Computed values

r2SCAN ΔSCF on r2SCAN+rVV10 geometries predicts that an O atom (in C8H19N2OW; bonded to H and W; accepting an H bond from O, donating an H bond to O) of the adsorbed product of the step O-W(NtBu)2(NMe2)* + H2O → O-W(NtBu)2(OH)* + HNMe2 (earlier: W(NtBu)2(NMe2)2 binds at O-H and loses NMe2 as HNMe2) on α-cristobalite SiO2(101) with 4.9 single silanols per nm² (coverage 0.61 per nm²) (remark: its lab check passed, but had no case like this; the product may have lower forms) has a core-level O 1s binding energy (from the vacuum level of the adsorbate-free surface, calibrated to one measured line) of 537.58 eV, a core-level O 1s binding-energy shift (relative to the substrate's own line) of -0.39 eV, an initial-state part of the O 1s shift (relative to the substrate's own line) of 0.13 eV and a final-state (screening) part of the O 1s shift (relative to the substrate's own line) of -0.52 eV.
r2SCAN ΔSCF on r2SCAN+rVV10 geometries predicts that a surface O atom (bonded to H and 2 Al, and to Br of the adsorbate; donating 2 H bonds to O; 0.1 Å above the adsorbate-free surface's top heavy atom) beside intact adsorbed BrF3 on hydroxylated α-Al2O3(0001) surface with 15.3 bridging OH groups per nm² (surface coverage 0.73 nm⁻²) (remark: its lab check passed, but had no case like this) has a core-level O 1s binding energy (from the vacuum level of the adsorbate-free surface, calibrated to one measured line) of 536.11 eV, a core-level O 1s binding-energy shift (relative to the substrate's own line) of 1.87 eV, an initial-state part of the O 1s shift (relative to the substrate's own line) of 2.06 eV and a final-state (screening) part of the O 1s shift (relative to the substrate's own line) of -0.19 eV.
r2SCAN ΔSCF on r2SCAN+rVV10 geometries gives a surface O atom (bonded to 3 Hf, and to Hf of the adsorbate; 1.3 Å below the adsorbate-free surface's top heavy atom) beside the adsorbed product of the step O-Hf(NMe2)3* + H2O → O-Hf(NMe2)2(OH)* + HNMe2 (earlier: Hf(NMe2)4 binds at O-H and loses NMe2 as HNMe2) on hydroxylated monoclinic HfO2(-111) surface (2.3 terminal OH/nm², 2.3 bridging OH/nm²) (surface coverage 0.76 nm⁻²) (remark: its lab check passed, but had no case like this; the product may have lower forms) a core-level O 1s binding energy (from the vacuum level of the adsorbate-free surface, calibrated to one measured line) of 535.25 eV, a core-level O 1s binding-energy shift (relative to the substrate's own line) of 0.04 eV, an initial-state part of the O 1s shift (relative to the substrate's own line) of -0.03 eV and a final-state (screening) part of the O 1s shift (relative to the substrate's own line) of 0.07 eV.